First-principles data

Zn2CdO3 [Imm2, No. 44] / r2SCAN+rVV10 / net moment: 0.00 μB per atom
GaNbGe [Cmcm, No. 63] / r²SCAN / net moment: 0.00 μB per atom
EuPrTe2 [R-3m, No. 166] / r2SCAN+rVV10 (remark: 4f moments left out; the magnetic order is undecided) / net moment: 1.74 μB per atom
Fe3GeSi2 [P6/mmm] / r²SCAN / net moment: 0.00 μB per atom
YCl3 [C2/m, No. 12] / r2SCAN+rVV10 / net moment: 0.00 μB per atom
Sr2CaTeO6 [P21/c] / r²SCAN / net moment: 0.00 μB per atom
cubic vacancy-ordered double perovskite SnRb2I6 / r2SCAN+rVV10 / net moment: 0.00 μB per atom
CrAlFeO4 [Imma, No. 74] / r²SCAN / net moment: 0.14 μB per atom
CdNa2SiO4 [Pc, No. 7] / r²SCAN / net moment: 0.00 μB per atom
GaCuHf [P63mc, No. 186] / MS2 / net moment: 0.00 μB per atom
half-Heusler PtMgSb / r²SCAN / net moment: 0.00 μB per atom
AlFe4Ge [C2/m, No. 12] / r²SCAN / net moment: 1.67 μB per atom
Nb2Sn3Ni3Li4O16 [Cm, No. 8] / r2SCAN+U / net moment: 0.00 μB per atom
LiNbO3-type FeInO3 [R3c] / r2SCAN+U / net moment: 0.00 μB per atom
Al4ThC4 [I4/m, No. 87] / r²SCAN / net moment: 0.00 μB per atom
Bi2Ba5O2 [C2/m, No. 12] / r2SCAN+rVV10 / net moment: 0.00 μB per atom
ZnCd2Hg2Te5 [C2, No. 5] / r2SCAN+rVV10 / net moment: 0.00 μB per atom
MnZnMg14O16 [P4/mmm, No. 123] / r2SCAN+U / net moment: 0.00 μB per atom
alpha-CsSb / r²SCAN / net moment: 0.00 μB per atom
Li6Si2O7 [P-421m, No. 113] / HSE06 / net moment: 0.00 μB per atom
Ti3ZnO [Cmcm] / r²SCAN / net moment: 0.00 μB per atom
Cd2AgF5 [P3m1, No. 156] / r²SCAN / net moment: 0.00 μB per atom
Cs4AsH [Pmmm] / HSE06 (remark: the magnetic order is undecided) / net moment: 0.21 μB per atom
TiZnF6 [Fm-3m, No. 225] / r²SCAN / net moment: 0.00 μB per atom
w-AlN / HSE06 / net moment: 0.00 μB per atom
InTeSe [P21/c, No. 14] / r2SCAN+rVV10 / net moment: 0.00 μB per atom
Ba2Cu2VF12 [P-1] / r2SCAN+U (remark: the magnetic order is undecided) / net moment: 0.00 μB per atom
Bi5TlTi3 [P6/mmm, No. 191] / r2SCAN+rVV10 / net moment: 0.00 μB per atom
Zn3MoZr4 [P4/mmm, No. 123] / r²SCAN / net moment: 0.00 μB per atom
Rb2W2O7 [P21/c] / r²SCAN / net moment: 0.00 μB per atom
VSrNaO4 [Cmcm, No. 63] / r²SCAN / net moment: 0.00 μB per atom
Ga2Hg3Se6 [R3, No. 146] / r2SCAN+rVV10 / net moment: 0.00 μB per atom